Compound & Space group & System & Functional & Remark & Result \\
\hline
Hf0.5Zr0.5O2:Nd (Pca2₁, 18.8% cation-site substitution, 4.69% of O sites vacant for charge balance) & - & σ = 0, single SQS configuration, Hf13Zr13Nd6O61 & HSE06 on r2SCAN+rVV10 geometries & not checked against measurements; the polar phase is strongly distorted; 4f levels left out & calculated band gap (counting any defect levels) 5.19 eV \\
ZrO2:Ga (Pca2₁, 12.5% cation-site substitution, 3.12% of O sites vacant for charge balance) & - & ε_biax = 0%, (001) film, one Zr28Ga4O62 SQS, monodomain, axes: 1 long, 3 along P (P = 0 in fluorite) & r2SCAN+rVV10 & not checked against measurements; the polar phase is strongly distorted & elastic constant C44 65 GPa; elastic constant C55 47 GPa; elastic constant C66 61 GPa \\
Zr3Te & I-4 & r2SCAN structure & LAK + Boltzmann transport with a constant mean free path & the same calculation in r2SCAN missed its lab check & apparent carrier density from the size of the mean Hall coefficient at 295 K 4.00 ×10²² cm⁻³; Hall mobility at 295 K per nm of mean free path 0.352 cm²/(V s) \\
α-alumina & R-3c & Fe_Al center, charge -2, spin 3/2, about C3 symmetry, nucleus: Al with 6 O at 1.77 to 2.03 Å, 3.1 Å from the atom with the most spin, mean of 3 alike & r2SCAN on HSE06 geometries & - & quadrupole coupling eQVzz/h of ²⁷Al -6.09 MHz; net spin on the atom (in its Voronoi cell) 0.000 electrons \\